vdW-DF3-opt2 gives a (112̄0)-oriented surface of ordered GeSe₀.₅Te₀.₅ (R3m) (4.1 Å thick film) an ionization potential (IP) of 5.08 eV.

MS1 gives F-site O in LaSF (lanthanum fluorosulfide) (P6̄m2) (1-in-18 replacement) (remark: doubtful: it includes the strain energy of another functional's geometry) an energy of substitution of 2.60 eV.

EV93 predicts that the (010) surface of Cr5Fe3 (Cmmm) (5.9 Å film) (remark: doubtful) has a net spin moment of 1.07 μ_B/atom.

HSE gives a (100)-oriented surface of SrYGa₄ (I4̄m2) (4.2 Å thick film) (remark: doubtful: it includes the strain energy of another functional's geometry) a specific surface energy of 1.00 J m-2.

GGA-PBEsol predicts that a (0001)-oriented surface of InAu₃Sn₃ (R3̄) (11.9 Å thick film) has a work function of 4.31 eV.

GGA-PBEsol predicts that Zr₂WVC₄ (R3m) has a formation enthalpy of -0.53 eV/atom.

r²SCAN predicts that a neutral Cd monovacancy in CdSnAs₂ (cadmium tin arsenide) (P4̄m2) (32-atom supercell) has an average outward movement of the atoms coordinating the defect site of -0.340 Å and a largest displacement of a host atom of 0.373 Å.

LDA predicts that Sn substituting for Ga (site 5 of 5) in ScGa5Al2N8 (Cm) (1 in 10) (remark: doubtful: it includes the strain energy of another functional's geometry) has an energy of substitution of 2.81 eV.

r²SCAN predicts that Se-site Bi in CuAl₂AsSe₂ (I4̄m2) (1-in-10 replacement) has a calculated widest gap in the density of states around EF of 0.543 eV and a calculated electronic gap between occupied and empty levels of 0.277 eV.

GAM gives a (100)-oriented surface of HfZrSn (Pnma) (11.7 Å thick film) (remark: doubtful: it includes the strain energy of another functional's geometry) a specific surface energy of 2.05 J m-2.

optB86b-vdW predicts that BaRhCoSn₂ (P4/nmm) has an electronic density of states near the Fermi level (within about 0.4 eV) of 0.912 states/eV per atom.

LDA predicts that As substituting for Sn in Fe2TlSnO6 (R3) (1 in 4) (remark: doubtful: it includes the strain energy of another functional's geometry) has an energy of substitution of 2.12 eV.